DFT results

With r2SCAN, we obtain for the Ga<sub>Si</sub>–C<sub>i</sub> center in c-silicon (charge -1, Cs symmetry, local vibrational mode: the 2nd highest of 3) a harmonic wavenumber of 807 cm-1, a harmonic wavenumber (64-site cell, one k-point) of 775 cm-1, a harmonic wavenumber (¹³C in place of ¹²C at the defect's C) of 785 cm-1 and a harmonic wavenumber (³⁰Si in place of ²⁸Si at a Si 1.75 Å from the defect's C) of 801 cm-1.

Calculations on the band of the Mo-O stretch of O bonded to Mo and Si (mixed with the Si-O stretch of O bonded to Mo and Si; one mode per cell) at the reacting site before the step O-MoCl4* + H2O → O-MoCl3(OH)* + HCl (earlier: MoCl5 binds at O-H and loses Cl as HCl) on α-cristobalite SiO<sub>2</sub>(101) slab bearing 4.9 single silanols (≡Si-OH) per square nanometer of surface (cell area 1.6 nm²) with rev-vdW-DF2 (remark: such values missed their lab check in r2SCAN+rVV10) yield a harmonic wavenumber of 928 cm-1.